Calculated properties

optB88-vdW//rev-vdW-DF2 gives CH3C-covered Co/Si-terminated CoSi2(110) (1.21 nm² cell) (remark: not checked against measurements) an average formation energy per adsorbate with respect to CH4 and H2 gases, 0.8 adsorbates/nm² of 1.63 eV, an average formation energy per adsorbate with respect to CH4 and H2 gases, 3.3 adsorbates/nm² of 1.79 eV, an average formation energy per adsorbate with respect to CH4 and H2 gases, 4.9 adsorbates/nm² of 1.85 eV and an average formation energy per adsorbate with respect to CH4 and H2 gases, 6.6 adsorbates/nm² of 1.88 eV.

r2SCAN+rVV10 predicts that the reaction Si3H8(g) → Si2H5* + SiH3* (dissociative adsorption) at the two atoms of one dimer (bare Si and bare Si) on otherwise H-covered Si(001) with a (2×1) reconstruction (2.36 nm² cell) (remark: this method missed its lab check on barriers; a lower path may exist) has a forward reaction barrier from the adsorbed state of 0.61 eV, a transition-state energy relative to the separated reactants of 0.00 eV, an activation energy of the reverse reaction of 2.78 eV and an energetic span of the reaction path (largest rise from any state to a later one) of 0.61 eV.